Calculations on Co4Ni2Ru (space group Cm) with r2SCAN meta-GGA yield a net magnetic moment of 1.3 μB/atom. Calculations on HfTiN2 (space group P-6m2) with DFT (PBEsol) yield a net magnetic moment of 0.2 μB/atom. With DFT (PBEsol), we obtain for Co2FeIn (space group P4/mmm) (on the lattice of Co2FeAl) a net magnetic moment of 1.2 μB/atom. With DFT (PBEsol), we obtain for fcc cobalt metal a net magnetic moment of 1.6 μB/atom. In experiments on it, the saturation moment per atom is 1.7 μB (fcc, bulk phase value). Calculations on Fe2SeTe (space group P-6m2) with DFT (PBEsol) yield a net magnetic moment of 0.8 μB/atom. Calculations on B3Li3MnO7 (space group P-1) with r2SCAN meta-GGA yield a net magnetic moment of 0.0 μB/atom. With rSCAN, we obtain for Co2TaTi (space group P4/mmm) (remark: not the ground state) a net magnetic moment of 0.7 μB/atom. With vdW-DF-C09, we obtain for B2FeNi (space group I-4m2) (+3.6% (100) biaxial strain) a net magnetic moment of 0.3 μB/atom.